CsMg₄SbBi₂ (space group P4/mmm) by MACE-MPA-0+D3(BJ) (machine-learned potential) (remark: without LO-TO splitting) -> highest-frequency Γ mode without LO–TO splitting 247 cm-1
molybdenum phosphide (space group P6₃/mmc) by BEEF-vdW -> enthalpy of formation -0.6 eV/atom
C₈H₄As₂ (space group P2₁/c), at 1.5 GPa by rVV10 -> density of states N(E) averaged over approximately EF ± 0.4 eV 0.040 states/eV per atom
Ni₅Cu₅Co₂ (space group C2/m) by r2SCAN -> a 10.60 angstrom, b 3.453 angstrom, c-axis lattice parameter 8.013 angstrom, mass density 9.210 g/cc, average nearest-neighbor distance 2.459 angstrom, angle β between the conventional lattice vectors a and c 116.3 °